According to LDA, Sr2ZrRuO6 (I4/m) has a magnetic moment per atom of 0.19 μB per atom.
At the PBEsol level, the (010) face of NaMnH4 (Cmmm) (6.8 Å film) shows a magnetic moment per atom of 0.47 μB per atom.
According to PBEsol, Fe2CoNi (P4/mmm) (remark: doubtful: the cell's symmetry or starting geometry may have kept it from a lower structure) has a magnetic moment per atom of 1.93 μB per atom.
At the LDA level, a (100) film of MoO2 (about 9 Å thick, with S for the outermost O) shows a magnetic moment per atom of 0.20 μB per atom.
According to PBEsol, the (010) surface of RhCo4 (Immm) (5.2 Å film) has a magnetic moment per atom of 1.57 μB per atom.
At the RPBE level, HfTaZr2Fe8 (P3m1) shows a magnetic moment per atom of 0.92 μB per atom.
At the LDA level, the (0001) surface of Fe3Co2 (R-3m) (4.1 Å film) shows a magnetic moment per atom of 2.27 μB per atom.
At the PBEsol level, the (100) face of TiVO4 (Cmmm) (6.4 Å film) shows a magnetic moment per atom of 0.17 μB per atom.
At the revPBE level, Bh CoPt (P-6m2) shows a magnetic moment per atom of 1.10 μB per atom. When CoPt (tetragonal, P4/mmm) is measured, the saturation moment per atom is 1.18 μB.
According to r2SCAN, the (111) face of Be3Mn (Pm-3m) (7.4 Å film) has a magnetic moment per atom of 0.49 μB per atom.
At the r2SCAN level, the (10-10) surface of PdNi2 (P-3m1) (9.1 Å film) shows a magnetic moment per atom of 0.63 μB per atom.
According to PW91, a (100) slab of vanadium dioxide (about 11 Å thick, with Se for the outermost O) has a magnetic moment per atom of 0.34 μB per atom.
At the PBE level, TiRuGe2O8 (Imm2) shows a magnetic moment per atom of 0.17 μB per atom.
According to PBEsol, the (001) surface of β-FeB (Pnma) (4.0 Å film) has a magnetic moment per atom of 1.00 μB per atom.
According to PBEsol, CoAl3 (R-3m) has a magnetic moment per atom of 0.13 μB per atom.
At the PBE level, an isolated sheet of V2ClF2Br3 shows a magnetic moment per atom of 0.50 μB per atom.
At the AM05 level, Fe2RuCo3Ni6 (Cm) shows a magnetic moment per atom of 0.97 μB per atom.
At the PBE level, the (100) face of VNbO4 (I-4m2) (5.8 Å film) shows a magnetic moment per atom of 0.26 μB per atom.
At the PBE level, ZrVS4 (P2/m) shows a magnetic moment per atom of 0.17 μB per atom.
According to HSEsol, the (11-20) face of Cr2SbTe (P-6m2) (6.0 Å film) has a magnetic moment per atom of 1.77 μB per atom.
According to r2SCAN, the (111) face of L12 TiCo3 (Pm-3m) (8.2 Å film) (remark: doubtful) has a magnetic moment per atom of 0.75 μB per atom.
According to PBE, HfCoNiSi2 (I-4m2) has a magnetic moment per atom of 0.13 μB per atom.
According to PBEsol, MnVInB2 (C2/m) has a magnetic moment per atom of 0.07 μB per atom.
At the PBEsol level, the (100) surface of VNbSe4 (Cmmm) (17.3 Å film) (remark: doubtful) shows a magnetic moment per atom of 0.11 μB per atom.
According to PBEsol, the (11-20) face of MnZnTe2 (R3m) (6.5 Å film) (remark: not the ground state) has a magnetic moment per atom of 1.25 μB per atom.
According to rev-vdW-DF2, an isolated sheet of MnTiI6 (R3) (2 layers) has a magnetic moment per atom of 0.62 μB per atom.
According to r2SCAN, the (100) face of chromium arsenide (Pnma) (11.2 Å film) (remark: doubtful: the cells may differ in a second way, such as a distortion that only some of them made, so their differences needn't come from the stated change) has a magnetic moment per atom of 1.48 μB per atom.
At the LDA level, Mn4CoIr3Si4 (Pm) shows a magnetic moment per atom of 0.96 μB per atom.
At the r²SCAN+rVV10 level, a (001) slab of chromium dioxide (about 7 Å thick, with Se for the outermost O) shows a magnetic moment per atom of 0.75 μB per atom.
According to HSE06, ZnVF5 (C2/c) has a magnetic moment per atom of 0.29 μB per atom.
At the PBE level, the (110) face of Fe2CoNiB2 (Fmm2) (3.6 Å film) shows a magnetic moment per atom of 0.98 μB per atom.
According to LDA, the (100) face of FeCoNi (I4mm) (3.7 Å film) has a magnetic moment per atom of 1.78 μB per atom.